Relaxed structures from a DFT study of interstitial O near the interface of amorphous ZrO2 on amorphous Al2O3

They can include metastable forms and reference structures, such as a clean host or a free molecule. Learned potentials proposed many of the starting structures, and made any amorphous part.

A periodic cell (Al52O159Zr40, charge +1, net moment 1 μB), relaxed in r2SCAN:
251
Lattice="11 0 0 0 11 0 0 0 23.5601" pbc="T T T"
O 0.668 4.491 0.144
Al 3.225 7.095 0.132
Zr 10.981 6.535 0.163
Zr 4.598 2.27 0.425
Zr 1.067 9.439 0.38
O 9.573 3.096 0.545
O 2.28 0.118 0.581
O 3.692 5.377 0.562
O 7.025 7.213 0.577
Zr 8.099 1.786 0.837
O 10.035 8.268 1.044
Zr 4.428 9.985 1.043
Zr 7.984 8.896 1.051
O 1.601 7.51 1.305
O 4.331 7.746 1.449
O 8.552 10.917 1.439
O 7.41 4.947 1.611
O 0.82 1.914 1.667
O 6.261 9.802 1.757
Zr 5.33 5.79 1.892
O 4.308 1.062 1.981
O 4.979 3.657 2.02
O 10.179 5.839 2.118
Zr 10.975 3.777 2.158
O 0.731 9.78 2.397
O 6.936 1.595 2.612
O 3.308 9.851 2.735
Zr 2.058 0.576 2.765
Zr 10.609 8.031 3.041
O 1.604 4.295 3.056
O 8.457 8.907 3.117
Zr 2.935 7.911 3.276
Zr 8.268 5.307 3.405
O 3.905 6.126 3.391
O 6.611 6.658 3.408
Zr 7.405 10.753 3.445
Zr 5.168 2.364 3.592
O 9.474 3.568 3.587
O 1.208 7.035 3.939
O 3.292 1.562 4.122
O 9.05 0.699 4.232
O 6.929 3.891 4.237
O 9.362 6.932 4.399
O 0.975 0.716 4.484
O 6.039 9.543 4.47
Zr 2.636 4.96 4.593
O 4.386 3.885 4.711
Zr 7.435 7.917 4.885
O 10.884 8.946 4.949
Zr 8.342 2.477 5.045
O 6.474 1.421 5.182
O 3.41 8.352 5.197
Zr 10.408 10.801 5.528
O 1.782 3.362 5.633
O 7.499 5.952 5.733
O 8.471 9.622 5.675
Zr 2.354 1.394 5.975
Zr 5.803 4.732 5.992
Zr 10.877 7.113 6.028
O 1.563 5.883 6.149
Zr 4.771 9.435 6.155
O 4.17 0.408 6.314
O 10.047 1.96 6.3
O 10.15 5.146 6.296
O 4.135 5.881 6.47
O 7.669 3.432 6.739
O 6.486 8.29 6.679
O 1.35 10.826 6.791
O 4.848 3.233 7.208
Zr 0.702 4.084 7.192
Zr 5.789 1.408 7.422
O 1.057 8.075 7.417
Zr 8.462 5.222 7.555
Zr 2.837 6.905 7.633
Zr 7.836 9.649 7.596
O 9.973 10.429 7.587
O 7.817 0.772 7.665
O 9.336 7.304 7.667
O 1.588 2.303 7.923
O 5.846 10.344 7.947
O 6.39 5.306 8.005
O 3.738 8.741 7.974
Zr 9.588 1.573 8.268
O 9.993 3.711 8.443
Zr 0.816 9.857 8.446
O 1.518 5.423 8.519
O 4.038 0.989 8.93
Zr 5.071 4.208 9.032
O 6.201 2.441 9.231
O 0.055 0.702 9.54
O 4.009 6.13 9.455
O 8.495 9.298 9.518
Zr 4.361 10.006 9.541
O 8.589 5.565 9.597
Zr 2.273 1.752 9.789
O 3.2 3.669 9.776
Zr 9.486 7.407 9.891
O 2.243 10.418 9.866
O 2.014 7.493 10.067
O 5.91 8.474 10.137
O 0.127 8.653 10.091
O 8.977 2.129 10.15
Zr 2.065 5.317 10.46
O 0.842 3.662 10.629
Zr 9.619 4.026 10.628
O 5.835 10.912 10.773
Zr 5.646 1.875 11.099
O 5.581 4.092 11.081
O 10.711 6.016 11.06
Zr 4.739 7.16 11.089
Zr 7.375 9.628 11.205
O 3.708 8.904 11.35
Zr 10.23 0.859 11.483
O 3.727 1.651 11.455
O 8.533 7.827 11.6
Zr 1.594 8.978 11.631
O 1.327 1.423 11.782
O 8.258 0.349 11.956
O 3.211 6.071 12.087
O 8.292 4.414 12.163
O 6.307 6.501 12.233
O 10.224 2.735 12.296
Al 6.579 4.737 12.326
O 10.993 10.105 12.314
Al 0.936 3.163 12.374
Al 10.813 6.266 12.843
Al 2.788 1.232 12.922
O 6.513 2.153 12.923
O 1.133 7.478 13
Al 7.66 7.327 13.142
O 0.783 4.805 13.168
O 7.062 9.076 13.155
O 2.177 10.462 13.407
Al 8.157 1.355 13.528
O 2.278 2.909 13.548
O 9.177 6.28 13.679
O 4.312 0.641 13.777
Al 2.77 6.619 13.769
O 9.861 0.746 13.866
O 6.663 4.584 14.089
O 3.565 8.197 14.113
Al 0.363 10.682 14.084
Al 8.454 4.547 14.192
Al 5.663 1.549 14.386
Al 3.669 10.02 14.443
O 8.682 2.815 14.484
O 4.429 5.851 14.563
O 7.057 0.475 14.701
Al 1.57 4.125 14.829
Al 6.903 9.702 14.812
O 6.839 7.288 14.887
O 0.907 1.21 15.063
Al 10.266 2.13 15.098
Al 4.948 7.533 15.131
O 1.999 5.865 15.227
Al 5.406 4.602 15.314
O 5.242 9.445 15.336
O 10.862 9.647 15.412
O 10.861 3.863 15.453
O 5.237 2.776 15.6
O 8.253 9.194 15.829
O 3.18 10.881 15.947
O 8.463 5.206 15.979
O 2.429 3.237 16.149
Al 8.216 7.338 16.104
Al 2.235 1.393 16.194
O 9.988 7.096 16.388
O 9.697 1.236 16.52
Al 10.274 5.219 16.603
Al 9.334 10.435 16.567
Al 0.075 8.461 16.704
O 4.29 7.29 16.781
Al 2.347 6.3 16.975
O 5.847 4.881 17.061
Al 4.261 10.403 17.317
Al 5.543 2.404 17.382
O 1.637 7.931 17.369
O 7.283 2.873 17.542
Al 7.641 4.693 17.508
O 0.77 5.52 17.499
O 5.407 0.709 17.631
O 7.318 7.156 17.646
O 8.037 0.015 17.799
Al 8.557 1.687 17.761
O 10.34 9.681 17.829
O 2.518 1.588 17.898
Al 2.544 3.43 17.947
Al 5.563 7.615 17.956
O 9.615 4.435 18.131
O 3.208 5.187 18.09
O 5.451 9.33 18.131
O 2.828 10.113 18.38
O 4.41 3.157 18.607
Al 4.912 4.973 18.659
Al 6.754 10.364 18.804
Al 2.09 8.667 18.929
O 1.165 3.557 19.096
Al 0.17 5.042 19.165
O 9.147 2.109 19.339
O 7.593 5.136 19.252
O 5.309 6.596 19.344
Al 2.552 0.593 19.407
Al 7.925 7.022 19.443
Al 10.656 10.389 19.425
O 0.738 0.73 19.641
O 7.524 8.919 19.623
O 9.641 6.955 19.682
Al 8.81 3.888 19.79
O 0.651 9.014 19.895
O 4.228 0.098 20.149
O 3.033 7.846 20.144
O 1.048 6.252 20.167
O 6.773 0.484 20.293
Al 0.873 2.372 20.39
O 2.624 2.029 20.52
O 5.298 4.449 20.465
Al 3.916 3.195 20.593
Al 10.939 7.573 20.614
O 9.438 10.795 20.602
Al 8.306 1.315 20.732
O 10.29 4.216 20.735
Al 2.618 6.274 20.998
O 3.166 10.415 20.966
O 7.853 3.088 21.097
Al 5.681 6.099 21.18
O 7.19 7.031 21.169
Al 7.149 8.777 21.329
O 2.926 4.519 21.351
Al 5.395 0.377 21.468
Al 3.894 8.745 21.454
O 5.038 2.271 21.638
O 5.538 9.432 21.634
Al 6.362 3.491 21.855
O 4.285 6.947 21.969
O 0.353 2.378 22.12
O 0.018 8.064 22.327
Al 9.464 10.611 22.345
O 8.428 1.02 22.514
Al 10.281 3.833 22.561
O 6.346 5.095 22.599
O 8.281 9.311 22.586
O 1.899 6.337 22.666
O 9.352 5.484 22.938
Al 2.432 4.524 23.121
O 3.049 8.87 23.102
O 0 10.934 23.104
O 5.06 0.362 23.217
O 2.704 2.754 23.441
Al 1.219 1.503 23.485
O 6.557 2.717 23.522
Al 7.7 5.692 23.55

A periodic cell (Al52O159Zr40, charge -1, net moment 1 μB), relaxed in r2SCAN:
251
Lattice="11 0 0 0 11 0 0 0 23.5601" pbc="T T T"
O 0.713 4.497 0.136
Zr 0.02 6.547 0.148
Al 3.289 7.099 0.105
Zr 4.651 2.201 0.365
Zr 1.14 9.442 0.397
O 9.627 3.114 0.542
O 7.081 7.249 0.512
O 2.332 0.132 0.585
O 3.726 5.381 0.561
Zr 8.174 1.775 0.84
O 10.099 8.277 1.04
Zr 4.494 9.988 1.019
Zr 8.04 8.912 1.064
O 1.652 7.515 1.302
O 4.388 7.736 1.434
O 8.624 10.915 1.441
O 7.442 4.976 1.575
O 0.86 1.921 1.659
O 6.321 9.82 1.752
Zr 5.354 5.761 1.884
O 4.392 1.027 1.958
O 5.016 3.637 1.985
O 10.225 5.852 2.111
Zr 0.025 3.791 2.156
O 0.769 9.787 2.403
O 6.995 1.598 2.6
O 3.336 9.841 2.696
Zr 2.102 0.576 2.76
Zr 10.649 8.026 3.049
O 1.636 4.307 3.084
O 8.504 8.906 3.117
Zr 2.98 7.906 3.25
Zr 8.3 5.319 3.378
O 3.948 6.114 3.385
O 6.657 6.675 3.379
Zr 7.445 10.761 3.481
Zr 5.212 2.361 3.563
O 9.507 3.583 3.563
O 1.249 7.047 3.94
O 3.325 1.57 4.095
O 9.118 0.727 4.173
O 6.956 3.906 4.211
O 9.393 6.927 4.393
O 6.053 9.52 4.447
O 1.012 0.73 4.473
Zr 2.689 4.969 4.624
O 4.428 3.873 4.707
Zr 7.466 7.92 4.872
Zr 8.364 2.482 5.013
O 10.893 8.948 4.963
O 6.532 1.389 5.121
O 3.438 8.374 5.155
Zr 10.428 10.827 5.513
O 8.45 9.701 5.617
O 1.838 3.374 5.661
O 7.513 5.964 5.725
Zr 2.377 1.389 5.979
Zr 5.831 4.724 6.007
Zr 10.925 7.132 6.052
Zr 4.789 9.431 6.146
O 1.617 5.899 6.173
O 4.192 0.4 6.262
O 10.042 1.947 6.277
O 10.202 5.164 6.291
O 4.173 5.895 6.45
O 7.715 3.443 6.707
O 6.523 8.3 6.667
O 1.333 10.847 6.779
O 4.869 3.227 7.216
Zr 0.745 4.115 7.219
O 1.11 8.075 7.45
Zr 5.769 1.399 7.485
Zr 8.495 5.241 7.536
O 9.372 7.332 7.632
Zr 7.834 9.692 7.571
O 9.948 10.443 7.563
O 7.804 0.803 7.675
Zr 2.891 6.891 7.696
O 1.546 2.308 7.926
O 5.839 10.342 7.934
O 6.428 5.253 8.004
O 3.77 8.733 7.97
Zr 9.584 1.608 8.261
O 10.009 3.738 8.423
Zr 0.762 9.864 8.457
O 1.543 5.447 8.552
O 3.948 0.979 8.825
Zr 5.108 4.165 9.076
O 6.154 2.366 9.291
O 4.108 6.038 9.435
O 10.999 0.717 9.539
O 8.417 9.308 9.493
Zr 4.315 10.056 9.547
O 8.607 5.597 9.564
Zr 2.258 1.77 9.788
O 3.211 3.639 9.793
O 2.196 10.422 9.839
Zr 9.482 7.458 9.897
O 0.079 8.708 10.045
O 8.955 2.184 10.127
O 5.806 8.508 10.154
O 2.313 7.421 10.274
Zr 2.124 5.349 10.505
O 0.822 3.719 10.628
Zr 9.622 4.07 10.615
O 5.821 10.958 10.685
O 5.603 4.019 11.125
O 10.675 6.074 11.075
Zr 4.495 7.281 11.071
Zr 7.292 9.634 11.182
Zr 5.685 1.874 11.277
Zr 10.158 0.882 11.492
O 3.741 1.571 11.454
O 3.694 9.125 11.462
O 8.478 7.852 11.582
Zr 1.57 8.975 11.579
O 1.303 1.451 11.753
O 8.154 0.415 11.932
O 8.259 4.46 12.127
O 3.268 5.929 12.201
O 6.197 6.588 12.18
O 10.195 2.763 12.283
Al 6.547 4.86 12.283
O 10.922 10.117 12.284
Al 0.905 3.183 12.356
Al 2.76 1.235 12.923
Al 10.797 6.294 12.852
O 1.143 7.473 13.006
O 6.398 2.072 13.127
Al 7.583 7.356 13.11
O 0.724 4.808 13.182
O 7.022 9.11 13.15
O 2.096 10.471 13.364
O 2.236 2.915 13.531
Al 8.049 1.343 13.576
O 9.14 6.322 13.67
O 9.8 0.762 13.836
Al 2.764 6.599 13.805
O 4.206 0.656 13.9
O 6.676 4.732 14.036
Al 0.306 10.686 14.047
Al 8.441 4.572 14.139
O 3.511 8.203 14.14
Al 3.54 10.011 14.427
O 8.638 2.839 14.47
O 4.404 5.939 14.646
O 7.091 0.399 14.774
Al 5.562 1.402 14.759
Al 1.536 4.082 14.827
Al 6.88 9.639 14.845
O 6.801 7.372 14.903
O 0.843 1.21 15.05
Al 10.213 2.133 15.076
O 1.964 5.821 15.245
Al 4.898 7.599 15.186
Al 5.453 4.725 15.286
O 5.177 9.487 15.365
O 10.807 9.653 15.382
O 5.216 3 15.517
O 10.821 3.855 15.453
O 8.243 9.168 15.872
O 8.434 5.231 15.969
O 2.946 10.695 15.955
Al 8.224 7.314 16.097
Al 2.174 1.303 16.209
O 2.359 3.177 16.157
O 10.003 7.087 16.373
O 9.627 1.244 16.503
Al 10.237 5.192 16.599
Al 9.289 10.446 16.564
O 5.221 0.871 16.686
Al 0.059 8.482 16.676
O 4.366 7.412 16.865
Al 2.225 6.24 16.988
O 5.875 4.953 17.066
Al 4.339 10.371 17.146
Al 5.466 2.503 17.245
O 1.62 7.909 17.329
Al 7.643 4.682 17.518
O 0.7 5.487 17.54
O 7.218 2.86 17.554
O 7.386 7.159 17.68
O 7.987 0.03 17.833
Al 8.514 1.694 17.768
O 10.343 9.718 17.811
O 2.503 1.532 17.901
Al 2.524 3.369 17.944
Al 5.66 7.71 17.994
O 9.554 4.359 18.093
O 3.18 5.193 18.065
O 5.643 9.465 18.084
O 3.01 10.038 18.381
O 4.398 3.18 18.534
Al 4.896 5.037 18.615
Al 2.164 8.643 18.863
Al 6.947 10.251 18.989
O 1.144 3.525 19.114
Al 0.137 5.03 19.219
O 9.157 2.073 19.339
O 7.61 5.117 19.272
Al 2.797 0.535 19.436
O 5.347 6.647 19.351
Al 10.751 10.376 19.412
O 4.663 0.58 19.508
Al 8.008 6.946 19.466
O 9.74 6.823 19.648
O 0.898 0.634 19.69
O 7.693 8.813 19.691
Al 8.804 3.844 19.786
O 0.697 8.953 19.813
O 3.042 7.85 20.149
O 1.108 6.202 20.183
O 6.897 0.353 20.435
Al 0.98 2.28 20.374
O 5.312 4.464 20.401
O 2.713 2.032 20.504
Al 3.967 3.216 20.563
Al 0.008 7.537 20.583
O 9.533 10.773 20.59
O 10.249 4.238 20.74
Al 8.362 1.286 20.77
Al 2.671 6.275 21.011
O 3.442 10.519 20.975
O 7.851 3.045 21.081
Al 5.708 6.09 21.161
O 7.266 6.961 21.207
Al 5.181 0.302 21.261
O 2.974 4.519 21.36
Al 7.219 8.714 21.39
Al 3.91 8.796 21.411
O 5.596 9.344 21.52
O 5.037 2.291 21.646
Al 6.388 3.451 21.864
O 4.31 6.934 21.958
O 0.415 2.387 22.093
O 0.042 8.057 22.289
Al 9.558 10.59 22.331
O 8.603 1.045 22.532
Al 10.328 3.833 22.549
O 6.35 5.061 22.589
O 8.355 9.316 22.598
O 1.938 6.345 22.671
O 9.392 5.492 22.94
O 5.06 0.306 23.123
Al 2.478 4.518 23.12
O 3.102 8.876 23.093
O 0.09 10.925 23.087
O 2.748 2.75 23.449
Al 1.267 1.507 23.477
O 6.613 2.667 23.514
Al 7.721 5.715 23.498

A periodic cell (Al52O159Zr40, charge -1, net moment 1 μB), relaxed in r2SCAN:
251
Lattice="11 0 0 0 11 0 0 0 23.5601" pbc="T T T"
Al 3.254 7.107 0.118
O 0.685 4.497 0.155
Zr 10.989 6.542 0.171
Zr 4.622 2.193 0.358
Zr 1.094 9.45 0.408
O 7.057 7.239 0.519
O 2.294 0.136 0.584
O 9.587 3.109 0.566
O 3.697 5.39 0.569
Zr 8.128 1.773 0.826
Zr 4.468 9.994 1.02
O 10.066 8.275 1.056
Zr 8.011 8.91 1.071
O 1.619 7.522 1.311
O 4.362 7.743 1.438
O 8.6 10.915 1.412
O 7.416 4.965 1.585
O 0.838 1.924 1.671
O 6.294 9.821 1.755
Zr 5.334 5.761 1.884
O 4.362 1.025 1.95
O 4.991 3.635 1.981
O 10.195 5.846 2.118
Zr 0.003 3.788 2.175
O 0.734 9.8 2.407
O 6.961 1.59 2.574
O 3.305 9.842 2.694
Zr 2.084 0.58 2.768
O 1.618 4.309 3.091
Zr 10.629 8.029 3.059
O 8.483 8.914 3.122
Zr 2.967 7.906 3.262
Zr 8.276 5.314 3.394
O 3.934 6.113 3.388
O 6.641 6.675 3.381
Zr 7.422 10.768 3.49
Zr 5.201 2.365 3.561
O 9.496 3.586 3.587
O 1.235 7.045 3.948
O 3.324 1.561 4.1
O 9.11 0.718 4.166
O 6.939 3.888 4.213
O 9.382 6.928 4.397
O 1.006 0.73 4.48
O 6.046 9.517 4.456
Zr 2.679 4.964 4.629
O 4.417 3.87 4.712
Zr 7.459 7.919 4.875
Zr 8.363 2.47 5.021
O 10.89 8.943 4.968
O 6.539 1.363 5.093
O 3.433 8.38 5.157
Zr 10.424 10.822 5.517
O 8.45 9.693 5.625
O 1.831 3.364 5.657
O 7.513 5.946 5.711
Zr 2.382 1.381 5.99
Zr 5.822 4.721 6.012
Zr 10.929 7.124 6.053
O 1.622 5.892 6.182
Zr 4.787 9.425 6.16
O 4.197 0.396 6.277
O 10.042 1.927 6.277
O 10.211 5.154 6.295
O 4.175 5.895 6.457
O 7.716 3.427 6.71
O 6.522 8.286 6.67
O 1.343 10.834 6.779
O 4.877 3.215 7.22
Zr 0.756 4.1 7.226
Zr 5.776 1.387 7.506
Zr 8.501 5.224 7.53
O 1.108 8.062 7.459
O 9.368 7.324 7.619
Zr 7.842 9.674 7.575
O 9.962 10.432 7.568
O 7.811 0.786 7.675
Zr 2.892 6.884 7.716
O 1.58 2.297 7.928
O 5.849 10.328 7.941
O 6.436 5.246 8.003
O 3.773 8.729 7.978
Zr 9.595 1.582 8.265
O 10.023 3.709 8.415
Zr 0.786 9.858 8.468
O 1.555 5.425 8.559
O 3.982 0.973 8.849
Zr 5.12 4.152 9.081
O 6.177 2.36 9.296
O 4.124 6.022 9.43
O 0.028 0.706 9.541
O 8.639 5.574 9.55
O 8.452 9.294 9.488
Zr 4.34 10.046 9.565
Zr 2.276 1.762 9.809
O 3.231 3.626 9.812
O 2.223 10.415 9.85
Zr 9.521 7.437 9.877
O 8.976 2.159 10.127
O 5.832 8.499 10.149
O 0.104 8.703 10.056
O 2.331 7.412 10.249
Zr 2.127 5.34 10.515
O 0.852 3.678 10.624
Zr 9.648 4.042 10.604
O 5.856 10.942 10.7
O 10.726 6.037 11.047
O 5.615 4.009 11.127
Zr 4.524 7.258 11.059
Zr 7.334 9.612 11.173
Zr 5.697 1.861 11.284
Zr 10.19 0.861 11.5
O 3.759 1.543 11.478
O 8.515 7.799 11.55
O 3.721 9.097 11.472
Zr 1.602 8.959 11.594
O 1.329 1.426 11.773
O 8.196 0.393 11.934
O 8.285 4.442 12.104
O 3.278 5.941 12.193
O 6.229 6.58 12.165
O 10.218 2.748 12.28
Al 6.578 4.852 12.265
O 10.968 10.106 12.299
Al 0.931 3.159 12.361
Al 10.82 6.264 12.827
Al 2.789 1.211 12.961
O 1.145 7.455 12.988
O 6.428 2.049 13.119
Al 7.633 7.325 13.104
O 7.161 9.091 13.136
O 0.76 4.791 13.17
O 2.131 10.471 13.438
O 2.251 2.895 13.55
Al 8.078 1.336 13.571
O 9.183 6.283 13.653
O 9.835 0.755 13.841
Al 2.768 6.6 13.807
O 4.22 0.668 13.956
O 6.709 4.715 14.014
Al 8.47 4.558 14.13
Al 0.342 10.679 14.062
O 3.431 8.2 14.211
O 8.667 2.831 14.464
Al 3.593 10.01 14.54
O 4.434 5.946 14.589
O 7.129 0.407 14.789
Al 5.589 1.395 14.79
Al 1.562 4.072 14.832
Al 6.933 9.644 14.803
O 6.851 7.313 14.873
O 0.863 1.199 15.084
Al 10.237 2.125 15.083
Al 4.91 7.61 15.147
Al 5.471 4.737 15.244
O 1.992 5.805 15.245
O 5.253 9.421 15.183
O 10.814 9.652 15.392
O 5.226 3.017 15.474
O 10.844 3.851 15.455
O 8.254 9.16 15.873
O 8.449 5.217 15.968
Al 8.215 7.316 16.097
O 3.047 10.74 16.08
Al 2.188 1.313 16.234
O 2.386 3.175 16.173
O 9.993 7.087 16.381
O 9.641 1.239 16.506
Al 9.307 10.44 16.547
Al 10.253 5.198 16.59
Al 0.056 8.477 16.682
O 5.269 0.952 16.764
O 4.36 7.354 16.826
Al 2.267 6.265 16.979
O 5.857 4.886 17.065
Al 5.492 2.626 17.222
O 1.609 7.912 17.349
O 7.257 2.878 17.531
Al 7.652 4.684 17.505
O 0.72 5.504 17.522
Al 4.233 10.694 17.55
O 7.337 7.17 17.663
O 7.996 0.012 17.816
Al 8.509 1.679 17.753
O 10.342 9.719 17.817
O 2.475 1.538 17.942
Al 2.519 3.387 17.954
Al 5.602 7.748 17.973
O 9.575 4.389 18.109
O 3.175 5.208 18.089
O 5.553 9.506 18.11
O 2.801 10.081 18.498
O 4.383 3.192 18.556
Al 4.888 5.059 18.627
Al 2.059 8.625 18.913
Al 6.946 10.235 18.951
O 1.136 3.555 19.106
Al 0.121 5.05 19.189
O 9.128 2.07 19.33
O 7.585 5.11 19.253
O 5.332 6.673 19.345
O 4.524 0.562 19.384
Al 10.687 10.39 19.427
Al 2.63 0.567 19.536
Al 7.952 6.939 19.453
O 9.685 6.803 19.661
O 7.66 8.806 19.678
O 0.781 0.695 19.75
Al 8.793 3.842 19.778
O 0.607 8.96 19.869
O 1.063 6.222 20.186
O 2.996 7.865 20.172
O 6.812 0.382 20.357
Al 0.884 2.368 20.407
O 5.277 4.487 20.418
O 2.632 2.069 20.55
Al 3.917 3.233 20.552
Al 10.932 7.526 20.613
O 9.441 10.762 20.585
Al 8.296 1.289 20.746
O 10.26 4.179 20.741
Al 2.626 6.287 21.023
O 3.413 10.557 21.007
O 7.809 3.055 21.057
Al 5.134 0.317 21.223
Al 5.67 6.107 21.18
O 7.231 6.964 21.203
O 2.939 4.534 21.368
Al 7.181 8.714 21.379
Al 3.873 8.808 21.425
O 5.56 9.359 21.482
O 5.009 2.266 21.581
Al 6.342 3.461 21.836
O 4.277 6.951 21.969
O 0.373 2.392 22.142
O 10.985 8.037 22.313
Al 9.499 10.6 22.332
O 8.534 1.051 22.509
Al 10.293 3.831 22.579
O 6.319 5.063 22.593
O 8.304 9.316 22.597
O 1.904 6.35 22.683
O 9.363 5.477 22.936
O 5.032 0.304 23.108
Al 2.45 4.525 23.133
O 3.067 8.884 23.099
O 0.04 10.917 23.08
Al 1.24 1.513 23.492
O 6.566 2.671 23.483
O 2.726 2.757 23.453
Al 7.694 5.701 23.509
